DFT results

According to r2SCAN, the (001) ZrIn₂ surface [I4₁/amd, No. 141] (film thickness 13.6 Å) has a N(E) within ~0.2 eV of EF of 0.368 states/eV per atom.
At the PBEsol level, a neutral aluminum vacancy (V_Al) (3-fold site) in Ba₅Al₅Si [P6̄m2, No. 187] (44 atoms per supercell) (remark: doubtful) shows a N(E) within ~0.4 eV of EF of 0.514 states/eV per atom.
According to HSE06, a germanium-for-silicon substitution (Ge_Si) (8-fold site) in V₃Ni₄Si₄ [Immm, No. 71] (substituted fraction x = 1/12) (remark: doubtful: it includes the strain energy of another functional's geometry) has a ΔE_sub of -1.45 eV.
According to LDA, the (110) Y₃Ag₂Al surface [P4/mmm, No. 123] (film thickness 10.1 Å) (remark: doubtful: it includes the strain energy of another functional's geometry) has a surface energy γ of 1.25 J/m^2.
According to PBEsol, a neutral palladium-on-gold antisite (Pd_Au) (site 2 of 5) in VPd₃Au₁₂ [P4/mmm, No. 123] (32 atoms per supercell) has a spin polarisation in the vicinity of the Fermi level of 25.76 %, a net spin magnetic moment per cell of 5.217 μ_B and a maximum spin magnetic moment on a single atom of 2.282 μ_B.
At the r²SCAN+SOC level, the (112̄0) Pd₂Cu₇ surface [P3̄1m, No. 162] (film thickness 6.8 Å) shows a work function of 4.68 eV.
According to r²SCAN+rVV10, the (001) surface of CaCO3 [P-1] (18.7 Å film) has an E_vac − E_VBM of 6.31 eV.
According to LDA, the (0001) Pd₃In surface [P6₃/mmc, No. 194] (film thickness 15.9 Å) (remark: doubtful: it includes the strain energy of another functional's geometry) has a surface energy γ of 1.68 J/m^2.
According to HSE06, Sc2RuNi [Fm-3m] has a computed band gap of 0.00 eV.
At the PBEsol level, an iron-for-platinum substitution (Fe_Pt) in Hf₆PtSn [Pm3̄, No. 200] (substituted fraction x = 1/4) shows a ΔE_sub of 3.01 eV.
According to r2SCAN, SrWO₄ [P2/c, No. 13] has a Voigt-Reuss-Hill Poisson ratio ν_VRH of 0.343, a polycrystalline longitudinal elastic wave velocity vl of 4.456 km s⁻¹, a transverse wave speed cT in a polycrystalline solid of 2.178 km s⁻¹ and a Debye temperature (elastic) of 301.9 K.
According to TM, D0c Pt₃Al has a N(E) within ~0.4 eV of EF of 0.508 states/eV per atom.
According to r2SCAN, YAgPd₄Bi₂ [P4/mmm, No. 123] has a mean atomic volume of 19.7 A^3/atom.
At the HSE06 level, the (101̄0) TiTaAl surface [P6₃/mmc, No. 194] (film thickness 3.9 Å) shows a N(E) within ~0.2 eV of EF of 0.748 states/eV per atom.
At the r²SCAN+SOC level, the (112̄0) Nb₃V₄Sn₂ surface [P3̄m1, No. 164] (film thickness 9.0 Å) shows a computed band gap of 0.00 eV.
According to PET-OMat-S+D3(BJ) (machine-learned potential), Cs₃Ag₃As₂ [R3̄m, No. 166] has a bulk modulus B of 19 GPa.
At the r2SCAN level, a neutral uranium-on-cadmium antisite (U_Cd) in UCdO₄ [Cmmm, No. 65] (24 atoms per supercell) shows a net spin magnetic moment per cell of 4 μ_B and a maximum spin magnetic moment on a single atom of 0.891 μ_B.
According to HSE06, the (001) TaV₂Si₆ surface [C222, No. 21] (film thickness 12.8 Å) (remark: doubtful: it includes the strain energy of another functional's geometry) has a surface energy γ of 2.44 J/m^2.
According to r2SCAN, a neutral hafnium vacancy (V_Hf) in cubic Laves phase HfCr₂ (24 atoms per supercell) has a N(E) within ~0.4 eV of EF of 1.028 states/eV per atom.
At the HSE06+D3 level, a 2D form of Mo₄Se₇S [R3m, No. 160] (2-layer stack) shows a computed band gap of 1.85 eV.
According to r²SCAN+D3(BJ), the (110) ZrRhCuIn surface [F4̄3m, No. 216] (film thickness 4.5 Å) has a computed band gap of 0.00 eV.
At the LDA level, the (001) surface of CaAg2Sn [Pmmn] (10.6 Å film) shows a N(E) within ~0.2 eV of EF of 0.287 states/eV per atom.
According to HSE06, a rhodium-for-zirconium substitution (Rh_Zr) in B1 ZrC (substituted fraction x = 1/16) has a N(E) within ~0.4 eV of EF of 0.194 states/eV per atom.
According to LDA, neutral hydrogen at an interstitial site (Hᵢ) in SrPtGa₆ [P4/mmm, No. 123] (32 atoms per supercell) has a N(E) within ~0.4 eV of EF of 0.286 states/eV per atom.
According to PET-OMat-S (machine-learned potential), the (101̄1) Cu₇Al₆ surface [R3̄m, No. 166] (film thickness 8.3 Å) has a surface energy γ of 1.19 J/m^2.
According to r2SCAN, the (110) Ca₅Au₄Ge surface [P4/mmm, No. 123] (film thickness 10.0 Å) has a work function of 2.92 eV.
According to HSE06, a neutral fluorine vacancy (V_F) in KBPO₄F [Cc, No. 9] (48 atoms per supercell) has an average displacement of first-nearest-neighbor atoms away from the defect site of -0.016 Å and a max. displacement of host atoms of 0.090 Å.
At the OFR2 level, a gold-for-cobalt substitution (Au_Co) (site 5 of 5) in Ru₂Co₅Cu₅ [P3m1, No. 156] (x_Au = 20%) shows a N(E) within ~0.4 eV of EF of 0.828 states/eV per atom, a spin polarisation in the vicinity of the Fermi level of -20.59 %, a net spin magnetic moment per cell of 6.74 μ_B and a maximum spin magnetic moment on a single atom of 1.763 μ_B.
At the r2SCAN level, the (100) CdHg₂ZnS₄ surface [I4̄2m, No. 121] (film thickness 5.7 Å) shows an E_vac − E_VBM of 6.36 eV.
According to SOGGA, a neutral arsenic vacancy (V_As) in UAsS [I4/mmm, No. 139] (30 atoms per supercell) (remark: doubtful) has a net spin magnetic moment per cell of 20.43 μ_B.
At the HSE06 level, a strontium-for-potassium substitution (Sr_K) in KRhSe₂ [R3̄m, No. 166] (substituted fraction x = 1/7) shows a computed widest band gap in the vicinity of the Fermi level of 1.671 eV and a computed HOMO-LUMO energy gap ΔEHL of 0.000 eV.
At the HSEsol level, the (100) ScGeTaO₆ surface [P4₂nm, No. 102] (film thickness 7.0 Å) shows a computed band gap of 4.39 eV.